compound & functional & remark & result \\
\hline
H diffusing along the (10$\bar{1}$2)[1$\bar{2}$10] STGB of hcp Ru & r2SCAN meta-GGA & this method missed its lab check & activation energy including any defect formation (along [1-210]) 0.29 eV; activation energy including any defect formation (along [10-1-1]) 0.76 eV; activation energy in the easiest direction minus the bulk's -0.23 eV; activation energy in the easiest direction minus the bulk's, plus the segregation energy -0.32 eV \\
Si diffusion in bulk Cu & r2SCAN meta-GGA & this method missed its lab check & activation energy including any defect formation 1.82 eV \\